Calculated properties

Calculations on AgTiO(AsO4) (space group Pna21) with r²SCAN+rVV10 yield a density of 4.78 g/cm³, an energy above competing phases of 20 meV/atom and a cohesive energy of 5.07 eV/atom.